Computed values

Q: What does the study of doping limits (r²SCAN+rVV10, against HSE06's band edges) give for In5SbAs2P2 (C2)?
A: The p-type Fermi level limit above Ev is -0.47 eV and the n-type doping limit (E_CBM − EF) is -0.93 eV.

Q: What does r²SCAN+rVV10 give for K2Si4O9 (P63/m)?
A: The theoretical VBM–CBM gap is 5.57 eV.

Task: estimate the r²SCAN+rVV10 result for NaScMg2Hf2 (P-6m2) (remark: the magnetic order is undecided).
Answer: net spin moment 0.06 Bohr magnetons per atom

Task: estimate the hybrid DFT (HSE06) result for ordered Ga0.25Al0.75P (P3m1).
Answer: theoretical VBM–CBM gap 2.44 eV

Q: What does RPBE give for the LaNi2Zn3(1 0 1) surface (Pnma)?
A: The E_ads(N) from RPBE is -0.22 eV.

Q: What does DFT (r2SCAN) give for Pr5Th3N8 (R-3m) (remark: 4f levels left out)?
A: The theoretical VBM–CBM gap is 0.00 eV.

Q: What does DFT (r2SCAN) give for V2MoO7 (Pa-3)?
A: The maximum on-site magnetic moment is 0.66 Bohr magnetons, the magnetisation μ0M is 0.00 T, the magnitude of the spin polarization at the Fermi level is 0.00 % and the magnetic energy difference ΔE = E_other − EFM (lowest-energy other order) is -21 meV per magnetic atom.

Q: What does r²SCAN+U give for Ti3SnO8 (Cmmm)?
A: The volumetric mass density is 4.97 g/cm3 and the decomposition energy ΔEd (compound minus competing phases) is 28 meV per atom.

Q: What does r²SCANh give for Sr24UW7N32 (P1) (ISPIN = 1)?
A: The theoretical VBM–CBM gap is 2.01 eV.

Q: What does DFT (r2SCAN) give for Ta2GaN (P6_3/mmc)?
A: The B0 is 234 GPa.

Q: What does r²SCAN+rVV10 give for 2H-vanadium ditelluride?
A: The maximum on-site magnetic moment is 1.27 Bohr magnetons, the magnetisation μ0M is 0.00 T, the magnitude of the spin polarization at the Fermi level is 0.00 % and the magnetic energy difference ΔE = E_other − EFM (lowest-energy other order) is -5 meV per magnetic atom.

Q: What does hybrid DFT (HSE06) give for HgTiO3 (mercury titanate) (P2_1/c)?
A: The theoretical Eg^dir is 3.55 eV and the theoretical band gap in the presence of spin-orbit coupling is 3.54 eV.

Q: What does r²SCAN+rVV10 give for Li6AlTa24Se49 (Cm)?
A: The ΔEf is -0.97 eV per atom.

Task: estimate the r²SCAN, averaged at 300 K, over all directions result for Ba3In4O9 (R32).
Answer: avg. mh* 2.48 m₀

Q: What does DFT (r2SCAN) give for LiYGe (P-62m)?
A: The ΔEf is -0.82 eV per atom.

Task: estimate the DFT (r2SCAN) result for the YWN3(1 1 0) surface (C2/c) (remark: perhaps lowered by a distortion).
Answer: γ_surf 1.36 J/m²